First-principles data

Q: What does MS0 give for ZnPdAu6 in I4/mmm (remark: doubtful)?
A: The density of states within about 0.2 eV of the Fermi energy is 0.327 states/eV per atom.

Task: estimate the DFT (r2SCAN) result for PtSiP2 in P-4m2 (on the lattice of NiSiP2).
Answer: density of states within about 0.2 eV of the Fermi energy 0.265 states/eV per atom, avg. Fermi velocity v_F 6.333 10⁵ m/s, Drude ħω_p (rms average over x, y and z) 4.382 eV, Drude ħω_p (ab-plane component) 4.728 eV, c-axis Drude plasma frequency 3.592 eV and direction-averaged ρλ 18.42 10⁻¹⁶ Ω m²

Task: estimate the PET-OMat-S (machine-learned potential) result for half-Heusler ScPtSb.
Answer: volume per atom 22 Å3/atom

Task: estimate the DFT-LDA result for ordered Hf0.5Ti0.5WO4 in Cmmm, No. 65 (constrained to the HfZr2TiO8 lattice).
Answer: density of states within about 0.4 eV of the Fermi energy 0.502 states/eV per atom

Q: What does PET-MAD-S 1.6 (machine-learned potential) give for ordered Y2As0.5Sb0.5Bi in P2/m, No. 10 (constrained to the Sc4AsSbBi2 lattice)?
A: The lowest optical-branch frequency at the BZ center (negative for an imaginary mode) is 55.68 1/cm.

Task: estimate the r²SCAN+SOC result for Mo5 Sc1 in C2/m, No. 12 (+0.75% equibiaxial strain in (001)).
Answer: volume per atom 16 Å3/atom

Task: estimate the DFT-LDA result for S4 Sn1 Ti1 in P2221, No. 17 (remark: doubtful: it includes the strain energy of another functional's geometry).
Answer: E_form -0.7 eV/atom

Task: estimate the hybrid DFT (HSE06) result for ordered Ga0.5Al0.5N in R3m, No. 160 ((0001) plane strained biaxially by +2%, remaining dimensions unchanged).
Answer: calculated electronic band gap 3.7 eV

Task: estimate the PBEsol+U+SOC result for spinel Zn2SnO4.
Answer: lowest optical-branch frequency at the BZ center (negative for an imaginary mode) 108.3 1/cm

Q: What does DFT (PBEsol) give for Cs2SnH6 in P-3m1?
A: The average electron effective mass is 0.37 m₀.

Q: What does DFT (PBEsol) give for ordered CdS0.2Te0.8 in R3m, No. 160?
A: The E_form is -0.4 eV/atom.

Q: What does PET-OMat-S (machine-learned potential) give for Hf2TaMoC4 in I4/mmm (remark: without LO-TO splitting)?
A: The highest phonon wavenumber at q = 0 (without LO–TO splitting) is 678 1/cm.

Q: What does optB88-vdW give for Ge1 Pt5 in C2/m, No. 12?
A: The calculated electronic band gap is 0.0 eV.

Q: What does DFT (PBEsol) give for NaGaSi in P63/mmc (remark: doubtful: the gap is so narrow that the bands may be inverted)?
A: The hole eff. mass (directional harmonic avg.) is 0.181 m₀.

Task: estimate the DFT (r2SCAN) result for ordered Ga0.4Al0.2In0.4As in R3m, No. 160 (remark: without LO-TO splitting).
Answer: highest phonon wavenumber at q = 0 (without LO–TO splitting) 370 1/cm

Task: estimate the DFT (PBEsol) result for Al3 As1 P1 Sb1 in Cm, No. 8 (remark: without LO-TO splitting).
Answer: highest phonon wavenumber at q = 0 (without LO–TO splitting) 413 1/cm

Q: What does DFT (PBEsol) give for Au1 Br1 Ca2 O2 in R-3m, No. 166?
A: The zero-frequency electronic refractive index (directional average) is 2.100 and the extraordinary minus ordinary refractive index is -0.052.

Task: estimate the DFT (r2SCAN) result for Cd1 O3 Zr1 in Pnma, No. 62.
Answer: E_form -2.7 eV/atom

Q: What does DFT (PBEsol) give for ZnCdSn2P2As2 in C2 (+3% uniaxial strain along [001])?
A: The volume per atom is 25 Å3/atom.

Task: estimate the DFT (r2SCAN) result for Li5 O6 Rb1 in Imm2, No. 44.
Answer: volume per atom 11 Å3/atom

Q: What does OFR2 give for Ag2AuCu in P4/mmm (remark: doubtful: it includes the strain energy of another functional's geometry)?
A: The E_form is 0.0 eV/atom.

Q: What does SevenNet-l3i5 (machine-learned potential) give for Cr1 N3 Sc2 in I4/mmm, No. 139 (remark: not the ground state)?
A: The G_Hill is 104.4 GPa, the polycrystalline Young's modulus (Hill) is 255.7 GPa, the second-order elastic constant C11 is 296.5 GPa, the second-order elastic constant C12 is 91.17 GPa, the second-order elastic constant C13 is 74.91 GPa and the second-order elastic constant C33 is 316.3 GPa.

Q: What does r²SCAN+rVV10 give for ordered GeS0.5SeTe0.5 in P3m1, No. 156?
A: The theoretical density is 5.476 g cm⁻³, the mean nearest-neighbor separation is 2.563 Å, the unit cell dimension a is 3.590 Å, the c-axis length is 12.57 Å and the first-shell ⟨d⟩ at the Ge site is 2.520 Å.

Q: What does DFT (r2SCAN) give for TiVC in Pmn21?
A: The theoretical density is 5.114 g cm⁻³, the mean nearest-neighbor separation is 2.041 Å, the unit cell dimension a is 3.025 Å, the unit-cell edge length b is 4.877 Å, the c-axis length is 4.879 Å and the mean distance d_avg of the 3 nearest atoms from the V site is 2.017 Å.